First-principles data

Task: estimate the harmonic transition-state theory on optB88-vdW//rev-vdW-DF2 result for the splitting of Ta((CH3)3CNH2)(NH) into Ta(NH) and (CH3)3CNH2 (all species adsorbed) on nitrogen-terminated epsilon-TaN(10-11) (remark: the same calculation in rev-vdW-DF2 missed its lab check on barriers; the barrier may be far too high, as the path may not begin at the reactant's lowest pose).
Answer: log10(k_f/s⁻¹) at 200 °C -1.2, log10(k_f/s⁻¹) at 300 °C 1.4, log10(k_f/s⁻¹) at 400 °C 3.3 and log10 of the backward rate constant in site⁻¹ s⁻¹ at 300 °C and unit coverages -0.6